First-principles data

Crystal; Symmetry; Case; Method; Result
rhombohedral CoCu; R3m, rhombohedral; -; r2SCAN; "lattice constant a 2.483 Å; lattice constant c 50.15 Å"
6R-TaSe2; -; rhodium-for-tantalum substitution (site 1 of 2), 1 in 8; r2SCAN+D3(BJ); "lattice constant a 3.467 Å; lattice constant c 37.77 Å; mean distance from the doped site to its 6 nearest neighbours 2.535 Å; change in volume per atom -0.238 %"
trigonal ordered In0.75Ga0.25P0.5Sb0.5; P3m1, trigonal; -; r2SCAN; "lattice constant a 4.317 Å; lattice constant c 14.26 Å"
tetragonal NiCu2Al; P4/mmm, tetragonal; germanium-for-aluminum substitution, 1 in 8; r2SCAN; "lattice constant a 3.532 Å; lattice constant c 3.734 Å; mean distance from the doped site to its 12 nearest neighbours 2.547 Å; change in volume per atom 0.253 %"